First-principles data

Compound	Symmetry	Case	Functional	Remark	Calculated VBM–CBM gap [eV]	observed
AlB3N4	Imm2, No. 44	-	rev-vdW-DF2	-	2.41	-
ordered Mg0.5Zn0.5Bi2O6	Pm, No. 6	-0.8% biaxial strain in the (001) plane	PBEsol	doubtful: the gap is so narrow that the bands may be crossed or inverted	0.13	-
rock salt sodium fluoride	-	-	GW (G0W0@PBE)	-	10.84	band gap = 11.5 eV (approximate value)
CMoSi	I4mm, No. 107	-	rSCAN	-	0.00	-